Simulation summary

monoclinic hafnium oxide, (S$_{\mathrm{O}}$–Nb$_{\mathrm{Hf}}$) defect complex, charge -1, spin 1, on the O site with 3 Hf at a mean 2.08 Å, about C1 symmetry, nucleus: Hf with 6 O at 2.04 to 2.34 Å and 1 S at 2.37 Å, 4.41 Å from the atom with the most spin by r2SCAN on HSE06 geometries (remark: hardly checked against measurements for such a metal; the isotropic part lacks core polarization) → isotropic ¹⁷⁷Hf hyperfine coupling a 9.54 MHz, axial ¹⁷⁷Hf hyperfine coupling b (A∥ = a + 2b) 0.65 MHz
amorphous oxide of Ga and Zn in the atomic ratio 1:5, O atom (neighbours Ga at 1.93 Å (which has 4 O), Zn at 1.99 Å (4 O), Zn at 2.06 Å (5 O), Zn at 2.16 Å (4 O)), sample 6, generated by quenching, no defect introduced, smeared by 1 eV, energy axis anchored to the peak position measured for ZnO by r2SCAN with a full core hole (remark: not checked against measurements; a learned potential made the glass) → peak cross-section of the O K-edge absorption (the only peak) 1.54 Mb
RuTi in Pm$\bar{3}$m, vacancy-mediated migration of Ca, begun from Ca on an Ru site and an Ru vacancy, lowest pair configuration with Ca relocated to an Ti site by r2SCAN meta-GGA (remark: this method missed its lab check; a structure wasn't relaxed in its final electronic state; may not be converged with the cell's size; an upper bound) → activation energy of diffusion at a fixed vacancy concentration 3.93 eV
amorphous In$_2$O$_3$ (a-In$_2$O$_3$), O atom (bonded to 4 In; 3.35 Å from the defect) at interstitial H (charge -1; as a hydroxyl; nearest metals In at 2.5 Å, In at 2.6 Å, In at 2.8 Å, In at 2.8 Å and In at 3.0 Å) by r2SCAN meta-GGA (remark: such values missed their lab check; a learned potential made the glass; it may ionize in a larger cell; metals trap two of the electrons, and in HSE06 such forms are almost never as stable as charge +1; includes a lasting rearrangement of the glass) → quadrupole coupling C_Q of ¹⁷O -2.75 MHz, field-gradient asymmetry η 0.66
CuAu-I ordered InGaAs2 in P-4m2, Sn on In's site next to a vacancy of In, an ordered alloy, in its lowest form at each charge by HSE06 hybrid DFT (remark: it may have changed its form; not checked against measurements) → transition level above the valence band top at +2% biaxial strain in the (001) plane (-1/-2) 0.462 eV
dimerized Si(100)-(2×1) with one terminal Si-H bond per dimer atom, etch step (*Si)2(*SiH)CH + H2O2(g) → (*Si)(*SiH)CH(OH) + *Si(OH) (H2O2 breaking the C-Si back bond; C in place of the reacting Si atom), A$_{cell}$ = 1.18 nm² by rev-vdW-DF2//r2SCAN+rVV10 (remark: not checked against measurements) → reaction energy (from the separated reactants to the product) -2.59 eV
gaseous Ge(SiH3)4, name: tetrakis(silyl)germane by binary-encounter-Bethe (BEB) theory on G0W0 levels//ωB97X-D3(BJ) (remark: not checked against measurements) → electron energy at the peak of the ionization cross section 56 eV
amorphous Al2O3 on amorphous InGaZnO4, O atom (bonded to 1 O at 1.45 Å and 2 Zn at 2.15 to 2.17 Å; bonded to the added O; 5.4 Å into the amorphous InGaZnO4 from the interface) at interstitial O (charge 0; 5.3 Å into the amorphous InGaZnO4 from the interface) in a stack by HSE06 ΔSCF (remark: atoms' shifts narrowly missed their lab check; one small model of the interface; includes a wider rearrangement of the stack) → core-level O 1s binding-energy shift (relative to the mean line inside the amorphous InGaZnO4 without the defect) 1.39 eV